At the hybrid DFT (HSE06) level, MoNi2Zn in P4/mmm shows a calculated bandgap of 0.00 eV.
At the DFT (r2SCAN) level, CoPt3 in I4/mmm, No. 139 shows a density of electronic states g(E) within roughly 0.4 eV on either side of the Fermi level of 1.000 states/eV per atom, a spin polarisation near the Fermi level of -25.11 % and a maximum local spin moment of 2.194 μB. Experiment gives CoPt3 (Cu3Au type, Pm-3m) an ordered moment of 1.64 μB (for Co, atomically ordered).
According to HISS, a (1 0 0) slab of YCuBC in P4/nmm, No. 129 (d_slab = 7.1 Å) has a calculated bandgap of 0.00 eV.
According to EAM (force field), Co12NiPd3 in P-6m2, No. 187 has a Debye temperature from elastic constants of 360.0 K.
At the DFT-PBEsol level, the (100) surface of Ti6MoCu in I4/mmm (10.7 Å film) shows a surface energy per unit area of 2.00 J m-2.
At the hybrid DFT (HSE06) level, Ba6SiGeO2 in I-42m, No. 121 shows a formation energy from the elements of -1.34 eV atom⁻¹.
At the hybrid DFT (HSE06) level, AgPdAl3 in P3m1, No. 156 shows a density of electronic states g(E) within roughly 0.4 eV on either side of the Fermi level of 0.164 states/eV per atom and a mixing energy relative to Ag2Al3 and Pd2Al3 in the P-3m1 structure of -45.12 meV/atom.
At the DFT (r2SCAN) level, BeZn4S5 in R3m, No. 160 shows an a-axis length of 3.740 Å and a lattice constant c of 45.94 Å.
According to HISS, RhPt2Sn4 in C2/m has a calculated bandgap of 0.00 eV.
According to r²SCAN+SOC, a (1 0 0) slab of Tl2ZnF4 in I4/mmm, No. 139 (d_slab = 6.2 Å) has a surface energy per unit area of 0.39 J m-2.
At the DFT-PBEsol level, Cs2SbOF5 in I4mm, No. 107 shows an electron effective mass of 0.81 m₀.
According to DFT (r2SCAN), CrSCl in Pmmn has a maximum local spin moment of 3.043 μB.
At the HISS level, a (11-20) slab of AuCu5Sn6 in P-31m, No. 162 (d_slab = 7.2 Å) shows a work function φ of 4.36 eV.
At the r²SCAN+D3(BJ) level, a 2D slab of HfZr2S6 in R-3, No. 148 (1-layer) shows a cleaving energy of 0.33 J m-2.
According to hybrid DFT (HSE06), Nb2Pd in Fmmm has a calculated bandgap of 0.00 eV.
According to MACE-MPA-0 (machine-learned potential), a (0 1 0) slab of Mg2Ta2O7 in P-1, No. 2 (d_slab = 10.3 Å) has a surface energy per unit area of 0.91 J m-2.
According to N12, a 2D slab of ZrS2 in R-3m, No. 166 (2 ML) has an E_vac − E_CBM of 5.18 eV.
At the mBEEF level, a 2D slab of MoVTe4 in Cm, No. 8 (1-layer) (remark: doubtful) shows a density of electronic states g(E) within roughly 0.2 eV on either side of the Fermi level of 0.411 states/eV per atom.
According to DFT-PBEsol, RhCo2Ir6 in Immm, No. 71 has a spin polarisation near the Fermi level of -1.22 %.
According to AM05, Ca2MgCu2 in P-3m1, No. 164 has a density of electronic states g(E) within roughly 0.4 eV on either side of the Fermi level of 0.680 states/eV per atom.
According to hybrid DFT (HSE06), a (0 1 0) slab of K2CdSbH in P21/m, No. 11 (d_slab = 9.6 Å) has an ionisation energy of 3.67 eV.
According to MACE-MPA-0 (machine-learned potential), the (110) surface of Ca3MgIn4 in P4/mmm (7.9 Å film) (remark: doubtful: the cell's symmetry or starting geometry may have kept it from a lower structure) has a surface energy per unit area of 0.53 J m-2.
At the DFT-PBEsol level, a (1 0 0) slab of ThPt2B2C in I4/mmm, No. 139 (d_slab = 7.6 Å) shows a density of electronic states g(E) within roughly 0.2 eV on either side of the Fermi level of 0.734 states/eV per atom.
At the DFT (r2SCAN) level, the (010) surface of Sc4CN in C2/m (6.5 Å film) shows an average nearest-neighbour interatomic distance of 2.107 Å, a film thickness (nucleus to nucleus) of 4.855 Å and a minimum atomic pair distance r_min of 2.034 Å.